Simulation summary

With HSE12s, we obtain for CaCoNi₂Ga₄(11-20) (No. 166) (10.0 Å thick film) a calculated energy gap of 0.0 eV.